Formula & Symmetry & System & Theory & γ$_{surf}$ [J/m²] \\
\hline
Co$_3$Ag & Pmmn & (100) facet, 4.1 Å thick layer & PET-OMat-S (machine-learned potential) & 1.5 \\